First-principles data

Q: What does PBE+D3(BJ) give for V2SbAsS6 (Cm)?
A: The ⟨d_NN⟩ (Sb site, 3-fold coordination) is 2.430 Å.

Q: What does rVV10 give for B4N3Sb (C2/m)?
A: The ⟨d_NN⟩ (Sb site, 3-fold coordination) is 2.484 Å.

Q: What does PBEsol give for MnVSb2Br2 (Pm)?
A: The ⟨d_NN⟩ (Sb site, 3-fold coordination) is 2.620 Å.

Task: estimate the PBE result for SiGe5Sb8 (Pm).
Answer: ⟨d_NN⟩ (Sb site, 3-fold coordination) 2.733 Å

Q: What does rVV10 give for AsSb3 (Cm)?
A: The ⟨d_NN⟩ (Sb site, 3-fold coordination) is 2.873 Å.